Crystal  Symmetry  Case  Functional  Result
Cu4CoNb  F-43m  -  PBEsol  lowest optical phonon at the zone centre (negative if imaginary) 79.76 cm⁻¹
ZnScMg  P-62m  -  PBEsol  lowest optical phonon at the zone centre (negative if imaginary) 113.3 cm⁻¹
Ca2FeO3  P-3m1  -  PBEsol  lowest optical phonon at the zone centre (negative if imaginary) 121.4 cm⁻¹
In5NAs3Sb  R3m  at 1 GPa  SevenNet-0 (machine-learned potential)  lowest optical phonon at the zone centre (negative if imaginary) 17.92 cm⁻¹
Zn4MgSSe4  R3m  -  PBEsol  lowest optical phonon at the zone centre (negative if imaginary) 32.87 cm⁻¹
InGa2P3  I-4m2  -  r2SCAN  lowest optical phonon at the zone centre (negative if imaginary) 71.83 cm⁻¹; mean lattice thermal conductivity at 300 K 51.44 W/(m K); lattice thermal conductivity across the c axis at 300 K 58.03 W/(m K); mean lattice thermal conductivity at 300 K with a single isotope of each element 53.76 W/(m K)
Ag7Ir  Fm-3m  -  HSE06  lowest optical phonon at the zone centre (negative if imaginary) 75.22 cm⁻¹
Pt3Ti2ZrSi3  P3m1  -  HSE06  lowest optical phonon at the zone centre (negative if imaginary) 78.13 cm⁻¹